Calculated properties

We ran HSEsol on a CNP2Ti4(11-20) slab (space group No. 164) (6.3 Å slab) and found that its work function is 4.20 eV.